First-principles data

compound  space group  case  method  remark  result
beta-silicon nitride  P6$_{3}$/m  Si–Hf complex (Si$_{N}$–Hf$_{Si}$), net charge -2, electron spin 1/2, host N site with 3 bonds to Si averaging 1.74 Å, symmetry close to C1  r²SCAN on HSE06 geometries  -  summed spin population Σρ(Hf) 0.17 electrons; summed spin population Σρ(N) 0.28 electrons; summed spin population Σρ(Si) 0.55 electrons
a-GaZnO (Ga:Zn = 5:1)  -  O atom (bonded to 2 Ga and 1 Zn at 1.82 to 2.00 Å) (the lower in coupling of 2 such), sample 8, generated by quenching, no defect introduced  HSE06 on r²SCAN geometries  such values missed their lab check; a learned potential made the glass  ¹⁷O C_Q 5.50 MHz
orthorhombic lead zirconate  -  Ag-on-Zr substitution, Δμ$_{i}$ = 0 for all elements, relative to the elemental phases  HSE06  a hybrid suits this metal reservoir poorly; not checked against measurements  ΔE$_{f}$(q = -3) with the Fermi energy at the VBM 15.44 eV
2H-WS2  P63/mmc  C on S's site next to N on S's site, 2H polytype, at the measured lattice, charge -1, C3v symmetry, atom: the defect's N, with 1 C and 3 W as neighbours  r2SCAN  -  on-site force constant along the stiffest axis (all other atoms fixed) 21.4 eV/Å²; self-force constant along the middle principal axis with the rest of the lattice frozen 21.2 eV/Å²; smallest eigenvalue of the on-site force-constant matrix with all other atoms held fixed 14.2 eV/Å²
product complex of the gas-phase protolysis Ni(CH2CHCH2)Cp + CH3CH2OH → Ni(CH2CHCH2)(CH3CH2O) + CpH  -  multiplicity: singlet  PW6B95-D3(BJ)//ωB97X-D3(BJ)  not checked against measurements  ΔH_298 with respect to the isolated reactants 66.5 kJ mol⁻¹
W on Ga's site with added H near the interface of amorphous SiO2 on β-Ga2O3(-201)  -  β-Ga$_{2}$O$_{3}$, d = 2.6 Å from interface 1  HSE06  one site in one model  total spin moment in charge state 0 2 μB; highest Hirshfeld atomic spin density, on W, q = 0 1.51 μB
HfZrO4  Cmmm  Li on Hf's site  r²SCAN with HSE06 band edges + a polaron self-interaction correction  the host's gap may be too narrow; the carriers probably lie mostly on the host's atoms  (3−/2−) level relative to the valence band maximum 1.09 eV; (3−/2−) level's depth below the conduction band minimum 4.21 eV
tantalum nitride (TaN)  P-62m  Zr-on-Ta substitution, lowest-energy inequivalent site, rich limits bounded by the elemental phases or spontaneous vacancy formation, competing compounds not considered  optB86b-vdW on r²SCAN geometries  not checked against measurements; may not be converged with the cell's size  solution energy of Zr under Ta-rich conditions, relative to bulk Zr -1.43 eV; solution energy of Zr under N-rich conditions, relative to bulk Zr -4.11 eV
rutile germanium dioxide  P4$_{2}$/mnm  O vacancy defect, total spin moment of 1 μB in the +1 charge state and 0 μB in the 0 charge state  DD-r²SCAN  one charge is never the lowest (negative U); such barriers missed their lab check, and real ones can be far lower  nonradiative electron capture barrier in the Marcus approximation, charge state +1 before capture 0.02 eV; classical hole trapping barrier from configuration-coordinate potential energy curves, defect charge 0 before capture 0.56 eV; Marcus barrier for hole capture in charge state 0 0.63 eV
the aqueous cleavage of the Si-O bond of Si(OH)3-OSi(NH2)3 (a cluster model of silicon oxynitride) by H3PO4  -  3 further explicit waters, etchant at 1 mol/L, associative path  ωB97M-V/SMD//B3LYP-D4  this method missed its lab check  ΔG(separated reactants → reactant complex) at 25 °C -23.0 kJ mol⁻¹; activation free energy from the separated reactants to the first transition state (Si–O bond formation) at 25 °C 21.0 kJ mol⁻¹; ΔG(INT) vs. separated reactants (adduct, 25 °C) 9.5 kJ mol⁻¹; ΔG‡ of TS2 (Si–O scission with 2 H transfers, 25 °C) measured from the separated reactants 43.0 kJ mol⁻¹; product-complex free energy at 25 °C, referenced to the free reactants -10.7 kJ mol⁻¹
monoclinic ZrO2  P21/c  Al on Zr's site next to Y on Zr's site, charge -1, spin 1/2, about C1 symmetry, nucleus: Zr with 7 O at 2.08 to 2.22 Å, 3.2 Å from the atom with the most spin  PBEsol on HSE06 geometries  this charge is never the stable one; the isotropic part is numerically unsure by about 3 MHz; the isotropic part lacks core polarization  isotropic component of the ⁹¹Zr hyperfine tensor 4.69 MHz
gallium phosphide (GaP)  F-43m  Te on P's site at the P core of the Lomer edge dislocation, Burgers vector 1/2⟨110⟩, line along ⟨110⟩, glide plane (001), core structure: 5/7 ring, one defect per 15.4 Å of line  HSE06 on r²SCAN geometries  not checked against measurements; the crystal between the cell's cores is strongly sheared  equilibrium charge state q at the dislocation core for E$_{F}$ = E$_{VBM}$ + E$_{g}$/2 1 e; stable q (bulk site, E$_{F}$ − E$_{V}$ = E$_{g}$/2) 1 e
the reaction NiCl2* + H* → NiCl* + HCl* on Ni-terminated δ-Ni2Si(100) (axes b < a < c) precovered with 11.5 H per nm²  -  1.05 nm² cell  optB88-vdW//rev-vdW-DF2  this method puts whole depositions too far uphill; an adsorbed state may be short-lived  reaction energy with each species adsorbed separately -0.24 eV
decomposition of Si$_{3}$H$_{8}$* to SiH$_{3}$SiH$_{2}$SiH$_{2}$* + H* over silicon-terminated tetragonal MoSi$_{2}$(112) with preadsorbed iodine (5.6 atoms/nm²)  -  1.24 nm² surface supercell  harmonic transition-state theory on RPBE//rev-vdW-DF2  the surface itself rearranges; the layer rearranges into a higher form than its reference, and a lower one may exist; the barrier may be far too high, as the path may not begin at the reactant's lowest pose; the search may have missed a lower arrangement of the layer  log10 k$_{b}$ (s⁻¹ per site, unit coverages) at 300 °C 4.6
dissociation of adsorbed CH$_{3}$CHCHC into adsorbed CH$_{2}$CHCHC and H on Ir(100)  -  -  rev-vdW-DF2  not checked against measurements  reaction energy with each species adsorbed separately -0.27 eV
bare CoSi2(111), ending in a Si-Co-Si trilayer  -  Cl atom (bonded to Mo, and to Si of the surface; one of 2 alike) of intact adsorbed MoCl5, coverage 0.91 per nm²  r²SCAN ΔSCF on r²SCAN+rVV10 geometries  its lab check passed, but had no case like this; at best metastable, as a reacted form is lower  Cl 2p3/2 binding energy (referenced to the Fermi level, calibrated to one measured line) 198.93 eV